Computed values

r2SCAN ΔSCF on r2SCAN+rVV10 geometries gives a surface Ti atom (bonded to 3 O, and to 2 F of the adsorbate; 1.0 Å above the adsorbate-free surface's top heavy atom) beside reacted XeF2 (split into Xe (with no bond to the surface) and 2 × F (on Ti)) on TiN(111), with a full layer of O in the places of the next N, and H on one O in three (coverage 1.08 per nm²) (remark: its lab check passed, but had no case like this; an idealized termination; its calibration, in a metal, may not carry over; other products may be lower) a core-level Ti 2p3/2 binding energy (from the Fermi level, calibrated to one measured line) of 456.48 eV.
PBEsol ΔSCF on r2SCAN+rVV10 geometries gives a surface Ti atom (bonded to 8 Si, and to N of the adsorbate; 0.2 Å above the adsorbate-free surface's top heavy atom; one of 3 alike) beside reacted Ta(NMe2)5 (split into C8H24N4Ta (on Si and Ti) and C2H6N (on Ti)) on bare C54-TiSi2(001) (coverage 0.64 per nm²) (remark: its lab check passed, but had no case like this; the thin slab distorts; the surface is metastable, as it has a lower form; its calibration, in a metal, may not carry over; other products may be lower) a core-level Ti 2p3/2 binding energy (from the Fermi level, calibrated to one measured line) of 454.17 eV.
LAK ΔSCF on r2SCAN geometries gives a Ti atom (bonded to 2 O at 1.88 to 2.03 Å and 5 N at 2.11 to 2.56 Å; bonded to the added O; 0.4 Å outside the electrode's outer plane) at interstitial O (1.7 Å into the monoclinic HfO2(010) from the electrode's outer plane) in a stack of O-enriched TiN(001)/monoclinic HfO<sub>2</sub>(010)/TiN(001) heterostructure (O excess of 3.7 nm⁻²) (remark: atoms' shifts narrowly missed their lab check; one small model of the interface; includes a wider rearrangement of the stack) a core-level Ti 2p3/2 binding energy (from the Fermi level, calibrated to one measured line) of 456.22 eV and a core-level Ti 2p binding-energy shift (relative to the mean line inside the electrode without the defect) of 1.39 eV.